Computed values

With HSE06 on r²SCAN+rVV10 geometries, we obtain for a free-standing (010) film of 3 cation layers cut from polar orthorhombic (Pca21) ZrO2 (polar axis c, bare) (remark: not checked against measurements; it may have no barrier to the lower form; only metastable; the k-mesh can miss a band edge) an electron affinity (E_vac − bulk E_C), higher-E_vac face of 3.07 eV and a depth of the bulk conduction band minimum below vacuum on the lower-vacuum-level side of 2.72 eV.

With optB88-vdW//rev-vdW-DF2, we obtain for the reaction Ru(C6H6)(chd)(g) + Al(CH3)3(g) + 3/14 H2(g) → RuAl(s) + chd(g) + 8/7 C6H6(g) + 15/7 CH4(g) (chd: 1,3-cyclohexadiene) (remark: this method missed its lab check, putting depositions too far uphill) an electronic contribution to the reaction energy of -3.17 eV, a reaction free energy at 200 °C with each gas at 1 bar of -4.18 eV, a reaction free energy at 300 °C with each gas at 1 bar of -4.39 eV and a reaction free energy at 400 °C with each gas at 1 bar of -4.60 eV.

Calculations on CoSi2 [Fm-3m] (fluorite-type structure, in tension along [210], other stresses relaxed) with r2SCAN (remark: past the first instability in r2SCAN) yield a relative change in volume ΔV/V_0 under 27.5% tensile strain of 12.0 %, a relative change in volume ΔV/V_0 under 30% tensile strain of 13.3 %, a relative change in volume ΔV/V_0 under 32.5% tensile strain of 14.7 %, a relative change in volume ΔV/V_0 under 35% tensile strain of 16.0 %, a relative change in volume ΔV/V_0 under 37.5% tensile strain of 17.3 % and a relative change in volume ΔV/V_0 under 40% tensile strain of 18.4 %.

With r²SCAN+rVV10, we obtain for the etch step (*Si)2Si(OH)2 + H2O(g) + NH3(g) → (*Si)Si(OH)3 + *SiH + NH3(g) (H2O breaking the Si-Si back bond, with NH3 as the proton's relay; once the site has reacted with 1 H2O) on Si(111), with one H on each top Si atom (1.15 nm² cell) a ZPE correction to the activation energy from the adsorbed state of -0.12 eV, a zero-point contribution to the energy of the transition state above the separated reactants of 0.06 eV, a zero-point correction to the co-adsorption energy of both molecules before reaction of 0.18 eV and a ΔZPE of reaction (separated reactants → separated products) of 0.02 eV.

With a collision-limit estimate on ωB97M(2)//PBE0-D3(BJ), we obtain for the gas-phase reaction GeMe3(OCH2CF3) → GeMe3 + OCH2CF3 (remark: not checked against measurements) a maximum possible log10 k∞ at 200 °C, k∞ in s⁻¹ of -26.0, a maximum possible log10 k∞ at 300 °C, k∞ in s⁻¹ of -18.0 and a maximum possible log10 k∞ at 400 °C, k∞ in s⁻¹ of -12.3.

Calculations on an isolated pair of neutral Co and Rb atoms (lowest electronic state found, head-on collision, by centre-of-mass energy) with scalar-relativistic r²SCAN (remark: not checked against measurements; r2SCAN's free Co atom has a configuration that isn't the lowest in CCSD(T)) yield a distance of closest approach at 1 eV of 1.924 angstrom, a distance of closest approach at 3 eV of 1.741 angstrom, a distance of closest approach at 10 eV of 1.497 angstrom, a distance of closest approach at 30 eV of 1.263 angstrom and a distance of closest approach at 100 eV of 1.009 angstrom.

With LAK + Boltzmann transport with a constant relaxation time, we obtain for CaRhIn4 [Pmma] (crystal structure from r²SCAN, cell edges b, c, a in order of increasing length) (remark: the same calculation in r2SCAN missed its lab check on Hall coefficients for a constant mean free path) an ordinary R_H at 295 K (H ∥ a, low-field limit, negative if electron-like) of 7.83 ×10⁻¹⁰ m³/C, an ordinary Hall coefficient R_0 at 295 K in a weak field parallel to b (negative for electron-like carriers) of 10.7 ×10⁻¹⁰ m³/C, a low-field ordinary R_H (295 K, H ∥ c) of 7.70 ×10⁻¹⁰ m³/C and an ordinary Hall effect (OHE) coefficient averaged over orientations at 295 K (weak field, negative for electrons) of 8.76 ×10⁻¹⁰ m³/C.

Calculations on the reaction CH2C(CH2)N* → CH2CN* + CH2* on Cu(111) with r²SCAN+rVV10//rev-vdW-DF2 (remark: not checked against measurements) yield a ΔE_r (each adsorbed species calculated separately) of 0.82 eV.

With LAK on r²SCAN geometries, we obtain for an O atom (bonded to 1 In and 3 Zn; 2.63 Å from the defect) at interstitial H (charge -1; as H on metal; nearest metals Zn at 1.6 Å, In at 1.8 Å, In at 3.4 Å, In at 3.4 Å and Zn at 3.4 Å) in amorphous InGaZnO4 (cooled at 3 K/ps) (remark: such values missed their lab check; a learned potential made the glass; usually not the lowest form at this charge; includes a lasting rearrangement of the glass) a ¹⁷O quadrupole coupling C_Q (eQV_zz/h) of 1.35 MHz.

With HSE06 on r²SCAN geometries, we obtain for an In atom (neighbours O at 2.10, 2.15, 2.16, 2.21, 2.24 and 2.28 Å; nearest metal Ga at 2.99 Å; 3.65 Å from the defect) at an O vacancy (charge +1; the missing O was bonded to 1 In, 1 Ga and 1 Zn; nearest metals Zn at 2.1 Å, In at 2.4 Å, Ga at 2.4 Å, Ga at 2.6 Å and Zn at 3.2 Å) in amorphous In-Ga-Zn oxide (In:Ga:Zn = 3:2:1) (remark: a learned potential made the glass; this form is never the stable one in HSE06) an atomic s spin population ρ_s in the PAW sphere of 0.002 electrons, a p-orbital spin population in the atom's PAW sphere of 0.001 electrons and a spin-up minus spin-down d occupation in the atom's PAW sphere of 0.000 electrons.

Calculations on the ligand-exchange pathway from WOF4 + SiH2Cl2 to WOClF3 + SiH2ClF in the gas phase with PBE0-D3(BJ)//ωB97X-D3(BJ) (remark: not checked against measurements; part of the path wasn't followed, so the barrier may be higher) yield an enthalpy of activation at 298 K (singlet pathway, from separated reactants) of 50.9 kJ/mol.

With PBEsol, we obtain for a substitutional gold dopant in hcp Co (remark: the same calculation in RPBE missed its lab check) a trace of the relaxation volume tensor of 7.2 Å^3, a slope of the defect formation energy versus biaxial strain in the (001) plane (tensile positive) of -166 meV/% and a dE_f/dε (uniaxial stress ∥ [100], tensile ε > 0) of -49 meV/%.

Calculations on the gas-phase reaction e + AgO → O⁺ + Ag + 2e with ωB97M-V//ωB97X-D3(BJ) (remark: not checked against measurements; unsure, as CCSD(T) disagrees) yield a 0 K thermochemical limit for the reaction of 15.89 eV.

Calculations on dissociative electron attachment to gas-phase CF3CO yielding F⁻ and CF2CO (parent molecule: trifluoroacetyl radical) with B2GP-PLYP-D3(BJ)//ωB97X-D3(BJ) (remark: not checked against measurements) yield a 0 K thermochemical limit for the reaction of 0.45 eV.

Calculations on a single Cu adatom on the W(110) surface alloy with 25 at.% Ga in the outermost layer with RPBE (remark: the same calculation in r2SCAN+rVV10 missed its lab check on metal adatoms; the added element's arrangement is assumed) yield an atomic adsorption energy with respect to the isolated atom (negative means binding) of -2.948 eV.

With ωB97X-D3(BJ), we obtain for the gas-phase protolysis WOCl4 + (CH3)3CNH2 → WO((CH3)3CNH)Cl3 + HCl a Δ_rS(298 K, 1 bar) of -29.2 J/(mol K) and a ZPE contribution to the enthalpy of reaction of -11.4 kJ/mol.